Computed values

Crystal, System, Method, Remark, Result
OH-terminated α-cristobalite SiO₂(101) bearing 4.9 single Si–OH groups per square nanometer, "C atom (in C8H21HfN2O2; bonded to 3 H and N; one of 2 alike) of the adsorbed product of the step O-Hf(NEtMe)3* + glycol → O-Hf(NEtMe)2(OCH2CH2OH)* + HNEtMe (earlier: Hf(NEtMe)4 binds at O-H and loses NEtMe as HNEtMe), adsorption density 0.61 nm⁻²", r2SCAN ΔSCF on r2SCAN+rVV10 geometries, "its lab check passed, but had no case like this; the product may have lower forms", C 1s XPS peak position on a binding-energy scale zeroed at the adsorbate-free surface's vacuum level and calibrated with one measured line 290.91 eV
(2×2)-O_hcp/Ru(0001) at θ_O = 0.25, "C atom (bonded to 3 H and Si; one of 3 alike) of intact adsorbed SiMe3F, adsorption density 0.99 nm⁻²", r2SCAN ΔSCF on r2SCAN+rVV10 geometries, "its lab check passed, but had no case like this; the hole is probably overscreened in this small cell", "E_B(C 1s) (E_F = 0, calibrated to one experimental line) 284.36 eV"
non-crystalline HfO₂ carrying 6.7 OH per nm² of surface, "C atom (bonded to 3 H and N; one of 8 alike) of intact adsorbed Sn(NMe2)4, adsorption density 0.84 nm⁻²", HSE06 ΔSCF on r2SCAN+rVV10 geometries, "its lab check passed, but had no case like this; one small patch, and a learned potential made the glass; at best metastable, as a reacted form is lower; a bond of the surface opens", C 1s XPS peak position on a binding-energy scale zeroed at the adsorbate-free surface's vacuum level and calibrated with one measured line 290.52 eV